First-principles data

Calculations on Na$_{2}$LiRhH$_{6}$ [Fm$\bar{3}$m, cubic] with PET-OMAD-S (machine-learned potential) yield a bulk modulus K of 41 GPa. Calculations on Ti$_{4}$C$_{3}$Ge MAX phase with DFT (PBEsol) yield a bulk modulus K of 203 GPa. Calculations on the (010) surface of Ti2Mo2CN [Imm2] (6.3 Å film) with r2SCAN meta-GGA yield a mean distance to the closest neighbouring atom of 2.026 angstrom, an extent of the slab's atomic coordinates along the surface normal of 4.626 angstrom and a shortest interatomic distance of 1.967 angstrom. With DFT (PBEsol), we obtain for Fe5Co2Pt2Ni [P4mm] an atomic volume of 12.0 Å³/atom.